Computed values

## Nb3TaMo4 (P4/mmm, #123)
WC results
volume: 16.5 Å³/atom

## Zr4Ru (I4/m)
r2SCAN meta-GGA results
density of states within about 0.2 eV of the Fermi level: 1.054 states/eV per atom

## Mg2ZnO3 (Cc, #9), (001) plane strained biaxially by +2.4%
r2SCAN meta-GGA results
energy relative to the unstrained cell: 10.88 meV/atom
mean in-plane stress, positive in tension: 5.986 GPa

## Mg3CdTeS3 (R3m), +1% uniaxial strain along [11-20]
DFT (PBEsol) results
static permittivity: 8.0

## ZnY2ScC (P4/mmm, #123)
DFT (PBEsol) results
energy of formation: -0.35 eV/atom

## SnGeSi (P-3m1, #164)
rSCAN results
density of states within about 0.2 eV of the Fermi level: 0.023 states/eV per atom

## InAu2ZnGa (P3m1, #156)
PET-MAD-S 1.6 (machine-learned potential) results
bulk modulus: 74 GPa

## TaMoSiC3 (P3m1, #156)
DFT (PBEsol) results
energy of formation: 0.21 eV/atom